DFT results

Crystal; Symmetry; System; Theory; Remark; Result
cubic ScCoCuIn (110) surface; F-43m, cubic; 4.4 Å thick layer; HSE06; -; "density of states within about 0.2 eV of the Fermi energy 0.323 states/eV per atom; spin polarisation of the electronic states near the Fermi level 36.11 %; largest on-site spin moment 1.764 μB"
rhombohedral Ti5Al2CN2; R-3m, rhombohedral; neutral V_{N} defect, 40-atom supercell; r²SCAN; -; density of states within about 0.4 eV of the Fermi energy 0.447 states/eV per atom
Pt10GeSi4; C2/m; -; PBEsol; -; volume per atom 15.5 Å^3/atom
trigonal Ni2Cu7 (10-10) surface; P-31m, trigonal; 11.2 Å thick layer; r²SCAN; -; "mean nearest-neighbour distance 2.444 Å; extent of the slab's atomic coordinates along the surface normal 9.937 Å; shortest nearest-neighbor distance 2.356 Å"
orthorhombic MgHgZnS3 (100) surface; Imm2, orthorhombic; 7.9 Å thick layer; PBEsol; -; γ_surf 0.43 J/m²
tetragonal Ta4Mo (001) surface; I4/mmm, tetragonal; 8.2 Å thick layer; r²SCAN; -; γ_surf 3.04 J/m²
orthorhombic Pb5SSe2Te2 (010) surface; Immm, orthorhombic; 9.3 Å thick layer; HSE06; -; calculated band gap E_g 1.01 eV
orthorhombic CsHO (100) surface; Pnma, orthorhombic; 4.4 Å thick layer; r²SCAN+rVV10; -; CBM depth below vacuum 0.51 eV
cubic HfGe (001) surface; Fm-3m, cubic; 16.1 Å thick layer; PBEsol; -; density of states within about 0.2 eV of the Fermi energy 0.223 states/eV per atom
VRuCoPt; Pmmm; neutral Ru-on-V antisite, 32-atom cell; r²SCAN+SOC; -; density of states within about 0.4 eV of the Fermi energy 0.881 states/eV per atom
Ga3Al5PAs7; Pm; neutral As vacancy (site 7 of 7), 32-atom cell, from the pure elements; SCAN+rVV10; doubtful: it includes the strain energy of another functional's geometry; energy of formation 4.07 eV
orthorhombic Sr2HgAsSb (100) surface; Cmc21, orthorhombic; 4.6 Å thick layer; r²SCAN; -; CBM depth below vacuum 3.02 eV